Computed values

When CsNO2 in P3121 is calculated with r2SCAN, the strongest Raman line is 127 cm-1, the strongest Raman line percent of area is 23, the strongest Raman line efficiency is 96 ×10⁻⁹ per cm per sr, the total Raman efficiency is 410 ×10⁻⁹ per cm per sr and the mean electronic permittivity is 2.43.
When Pr4NS3Cl3 in P63mc is calculated with r2SCAN, the strongest Raman line is 247 cm-1, the strongest Raman line percent of area is 13, the strongest Raman line efficiency is 170 ×10⁻⁹ per cm per sr, the total Raman efficiency is 1400 ×10⁻⁹ per cm per sr and the mean electronic permittivity is 5.28.
We ran r2SCAN on SrHfGe2O7 in C2 and found that its strongest Raman line is 878 cm-1, its strongest Raman line percent of area is 15, its strongest Raman line efficiency is 46 ×10⁻⁹ per cm per sr, its total Raman efficiency is 300 ×10⁻⁹ per cm per sr and its mean electronic permittivity is 3.37.
We ran r²SCAN+rVV10 and r²SCAN on o-SiP2 in #55 and found that its strongest Raman line is 301 cm-1, its strongest Raman line percent of area is 26, its strongest Raman line efficiency is 4100 ×10⁻⁹ per cm per sr, its total Raman efficiency is 16000 ×10⁻⁹ per cm per sr and its mean electronic permittivity is 8.62.